Computed values

Q: What does rev-vdW-DF2 give for the CH3C(O)CHCCCH/Rh(100) adsorption system?
A: The shortest C-Rh distance (adsorbate C, surface Rh) is 2.06 Å, the shortest O-Rh distance (adsorbate O, surface Rh) is 2.02 Å, the maximum C-C bond length within the adsorbate is 1.51 Å and the length of the C–O bond in the adsorbed state is 1.33 Å.